DFT results

Task: estimate the GGA-PBEsol result for CsRbPbCl<sub>6</sub> [F-43m].
Answer: mass density 3.868 g/cm3, average distance from each atom to its closest neighbor 2.784 Å, lattice parameter a 10.31 Å and ⟨d<sub>NN</sub>⟩ (Pb site, 6-fold coordination) 2.538 Å

Q: What does GGA-PBE give for Hf<sub>2</sub>FeCo<sub>3</sub> [P6<sub>3</sub>/mmc]?
A: The lattice parameter a is 4.937 Å and the lattice constant c is 7.781 Å.

Task: estimate the GGA-PBEsol result for rock salt barium sulfide (+1% biaxial strain in the (001) plane) (remark: doubtful).
Answer: electron effective mass m* 0.42 m_e

Q: What does vdW-DF-cx give for KLaHfRuO<sub>6</sub> [F-43m]?
A: The magnetization M is 0.19 μB/atom.

Q: What does HSE06@PBE give for K<sub>3</sub>NaTe<sub>2</sub>O<sub>6</sub> [P-3]?
A: The theoretical energy band gap is 4.83 eV.

Task: estimate the LDA result for half-Heusler NbCoSb [F-43m] (+2.4% biaxial strain in the (001) plane).
Answer: ⟨v<sub>F</sub>⟩ 2.034 10⁵ m/s, strain energy per atom 18.98 meV per atom and ⟨σ<sub>∥</sub>⟩ (tension positive) 7.211 GPa

Q: What does GGA-PBE give for FeCoPt [P3m1]?
A: The magnetization M is 1.57 μB/atom.

Q: What does PET-MAD-S 1.6 (machine-learned potential) give for KNa<sub>5</sub>S<sub>6</sub> [Amm2] (remark: without LO-TO splitting)?
A: The maximum zone-center phonon frequency (no LO-TO splitting) is 493 cm-1.

Task: estimate the GGA-PBEsol result for GeSi3O8 [Pmmm] (at 15 GPa).
Answer: theoretical energy band gap 4.58 eV

Q: What does r²SCAN give for TiSO<sub>5</sub> [Pnma] (remark: doubtful)?
A: The electron effective mass m* is 1.13 m_e.

Q: What does HSE give for CsRbPdHgI<sub>6</sub> [P4/nmm]?
A: The theoretical energy band gap is 1.90 eV.

Q: What does LDA give for TiSiO4 [Pnc2] (remark: doubtful: it includes the strain energy of another functional's geometry)?
A: The E<sub>form</sub> is -3.16 eV/atom.